formula  case  method  remark  result
hydroxylated monoclinic HfO2(-111), with 2.3 terminal OH and 2.3 bridging OH per nm², after adsorbing 1.5 HCl per nm²  removal of one surface atom as H2O(g), 1.31 nm² cell  r²SCAN+rVV10  not checked against measurements; an upper bound  removal energy (at the easiest site found, with any ligands taken from the surface) 1.40 eV
HCHO adsorbed on the Ru(0001)(2×2)-O surface with O in hcp hollows at 1/4 ML  molecular adsorbate, areal density 0.99 nm⁻²  vdW-DF2  -  shortest bond from adsorbate C to surface Ru 2.21 Å